* substitutional C on an Si site at the coincidence interface between tetragonal MoSi2(110) and TiN(001), solute at an Si site, 1.0 Å from the interface plane, 1.06 nm² of interface per solute atom, matching 6:12 surface unit cells, rotated 1.7°, TiN at 2.7% and -3.8% strain: DFT-r2SCAN (remark: not checked against measurements; an idealized interface, with no sites tried inside the TiN) segregation energy relative to a substitutional site in bulk MoSi2 (negative = favorable segregation) -1.05 eV
* S on Si sites at the (211) twin boundary in C11b MoSi2, Si substitutional site, 3.4 Å off the boundary plane, 1 solute/0.85 nm²: DFT-r2SCAN (remark: not checked against measurements) segregation energy relative to a substitutional site in bulk MoSi2 (negative = favorable segregation) -0.03 eV